Calculated properties

At the r2SCAN meta-GGA level, DyO$_{6}$Rb$_{3}$Tb$_{2}$ (C2/m) shows an effective mass of holes in the b direction of 1.8 m₀, an effective mass of holes in the a direction of 1.8 m₀ and a hole effective mass m$_{h}$* normal to the (001) plane of 3.5 m₀.
According to r2SCAN meta-GGA, NdO$_{4}$Pa (R$\bar{3}$m) has an effective hole mass parallel to the ab plane of 2.2 m₀ and a hole effective mass along the c axis of 1.4 m₀.
At the r2SCAN meta-GGA level, Bi$_{3}$InO$_{16}$Ta$_{4}$ (P1) shows a m*$_{h}$ (12° off [1$\bar{1}$0]) of 1.4 m₀, a hole effective mass m$_{h}$* at 25° from [100] of 3.6 m₀ and a m$_{h}$ at 6° to the (001) plane normal of 16 m₀.
At the r2SCAN meta-GGA level, H$_{5}$NaO$_{6}$P$_{2}$ (Cc) shows a m$_{h}$ at 7° to the (001) plane normal of 3.2 m₀, a hole effective mass m$_{h}$* at 7° from [100] of 4.9 m₀ and an effective mass of holes in the b direction of 4.9 m₀.
At the r2SCAN+U level, La$_{2}$O$_{6}$VZn (P2$_{1}$/c) shows an effective hole mass along a direction tilted 20° from the normal to the b–c plane of 7.3 m₀, an effective mass of holes in the b direction of 9.5 m₀ and a hole eff. mass (20° from c) of 19 m₀.
At the r2SCAN+rVV10 level, HgCd3Br8 (R-3m) shows an effective hole mass parallel to the ab plane of 2.0 m₀ and a hole effective mass along the c axis of 1.6 m₀.
At the r2SCAN meta-GGA level, SZn (P6$_{3}$mc) shows an effective hole mass parallel to the ab plane of 1.2 m₀ and a hole effective mass along the c axis of 1.6 m₀. Experimentally, SZn (wurtzite, P63mc) has a hole mass of 1.4 m_e (along c, top valence band (Γ9), approximate). Experimentally, SZn (α, P63mc) has a hole mass of 0.5 m_e (in the basal plane).
At the r2SCAN meta-GGA level, 2-MnP4 (P-1) shows a hole effective mass m$_{h}$* at 36° from [100] of 0.88 m₀, a hole eff. mass (41° from c) of 1.5 m₀ and a m$_{h}$ at 18° to the (001) plane normal of 3.5 m₀.
According to r2SCAN+rVV10, NaPb2BiSe4 (P2/m) has an effective hole mass along a direction tilted 15° from the normal to the b–c plane of 0.43 m₀, an effective mass of holes in the b direction of 1.1 m₀ and a hole eff. mass (15° from c) of 1.3 m₀.
At the r2SCAN+rVV10 level, MgSb$_{2}$Te$_{4}$ (C2/m) shows a hole eff. mass (4° from c) of 0.33 m₀, an effective mass of holes in the b direction of 0.40 m₀ and an effective hole mass along a direction tilted 4° from the normal to the b–c plane of 0.54 m₀.
At the r2SCAN meta-GGA level, MnMoN$_{2}$ (P6$_{3}$/mmc) shows an effective hole mass parallel to the ab plane of 1.3 m₀ and a hole effective mass along the c axis of 1.3 m₀.
According to r2SCAN+rVV10, Mg$_{4}$MnSe$_{5}$ (Cm) has an effective mass of holes in the a direction of 1.7 m₀, a hole effective mass m$_{h}$* normal to the (001) plane of 5.9 m₀ and an effective mass of holes in the b direction of 7.2 m₀.
According to r2SCAN+rVV10, CdCl$_{6}$Pt (P$\bar{3}$1c) has an effective hole mass parallel to the ab plane of 3.5 m₀ and a hole effective mass along the c axis of 2.5 m₀.
At the r2SCAN meta-GGA level, S$_{6}$Tl$_{2}$UV$_{2}$ (C2/m) shows an effective mass of holes in the b direction of 0.76 m₀, a m*$_{h}$ (4° off [101]) of 1.2 m₀ and a m*$_{h}$ (16° off [10$\bar{1}$]) of 9.0 m₀.
According to r2SCAN meta-GGA, PbFCl-type CaClH (P4/nmm) has an effective hole mass parallel to the ab plane of 4.0 m₀ and a hole effective mass along the c axis of 28 m₀.
According to r2SCAN+rVV10, PuO2(OH)2 (C2/m) has an effective mass of holes in the a direction of 1.4 m₀ and an effective mass of holes in the b direction of 16 m₀.
According to r2SCAN+rVV10, C$_{8}$H$_{9}$N$_{3}$O$_{2}$S$_{2}$ (P$\bar{1}$) has an effective mass of holes in the a direction of 5.5 m₀ and a m$_{h}$ at 8° to the (001) plane normal of 27 m₀.
At the r2SCAN+rVV10 level, HgMg$_{2}$Se$_{4}$Zn (I$\bar{4}$2m) shows an effective hole mass parallel to the ab plane of 0.87 m₀ and a hole effective mass along the c axis of 1.0 m₀.
At the r2SCAN+rVV10 level, C$_{9}$H$_{20}$Cl$_{2}$O$_{4}$Ti (P$\bar{1}$) shows a m*$_{h}$ (11° off [1$\bar{1}$$\bar{1}$]) of 6.9 m₀, a hole effective mass m$_{h}$* at 13° from [100] of 17 m₀ and a m*$_{h}$ (3° off [01$\bar{1}$]) of 38 m₀.
According to r2SCAN+U, AsMnO$_{6}$V (P$\bar{3}$1c) has an effective hole mass parallel to the ab plane of 1.4 m₀ and a hole effective mass along the c axis of 1.1 m₀.
At the r2SCAN+rVV10 level, C$_{2}$H$_{4}$N$_{8}$O$_{2}$Zn (C2/c) shows a hole eff. mass (17° from c) of 11 m₀ and an effective hole mass along a direction tilted 17° from the normal to the b–c plane of 17 m₀.
At the r2SCAN+U level, F$_{6}$FeNiZn (P4$_{2}$nm) shows an effective hole mass parallel to the ab plane of 38 m₀ and a hole effective mass along the c axis of 10 m₀.
At the r2SCAN+U level, Fe$_{2}$O$_{8}$V$_{3}$ (Cmc2$_{1}$) shows an effective mass of holes in the b direction of 4.3 m₀ and an effective mass of holes in the a direction of 7.7 m₀.
According to r2SCAN+rVV10, Br$_{5}$Sn$_{2}$Tl (I4/mcm) has an effective hole mass parallel to the ab plane of 1.7 m₀ and a hole effective mass along the c axis of 1.5 m₀.
According to r2SCAN meta-GGA, F$_{6}$In$_{2}$Si (P6$_{3}$mc) has an effective hole mass parallel to the ab plane of 4.5 m₀ and a hole effective mass along the c axis of 2.9 m₀.
At the r2SCAN+U level, Cd$_{2}$Fe$_{3}$O$_{8}$ (C2) shows an effective mass of holes in the b direction of 2.9 m₀, a hole effective mass m$_{h}$* at 7° from [100] of 6.7 m₀ and a m$_{h}$ at 7° to the (001) plane normal of 12 m₀.
According to r2SCAN meta-GGA, CsO$_{4}$PtRb$_{2}$ (Immm) has an effective mass of holes in the b direction of 8.8 m₀.
At the r2SCAN meta-GGA level, Li2PdP4O12 (P-1) shows an effective mass of holes at 8° to the b-axis of 4.5 m₀ and an effective hole mass along a direction tilted 13° from the normal to the b–c plane of 22 m₀.
According to r2SCAN meta-GGA, AgLa$_{5}$O$_{7}$S$_{5}$Ti$_{2}$ (Pnma) has an effective mass of holes in the b direction of 1.1 m₀, an effective mass of holes in the a direction of 3.3 m₀ and a hole effective mass along the c axis of 3.5 m₀.
According to r2SCAN meta-GGA, Ca$_{2}$O$_{6}$ScV (P2$_{1}$/c) has a hole effective mass m$_{h}$* at 12° from [100] of 3.9 m₀, a m$_{h}$ at 12° to the (001) plane normal of 4.9 m₀ and an effective mass of holes in the b direction of 5.9 m₀.
According to r2SCAN meta-GGA, BiRuO4 (P21/c) has an effective mass of holes in the b direction of 1.7 m₀, a hole eff. mass (7° from c) of 1.8 m₀ and an effective hole mass along a direction tilted 7° from the normal to the b–c plane of 7.0 m₀.
At the r2SCAN meta-GGA level, BaY2TiN4 (Cmcm) shows a hole effective mass along the c axis of 0.71 m₀, an effective mass of holes in the b direction of 1.1 m₀ and an effective mass of holes in the a direction of 1.6 m₀.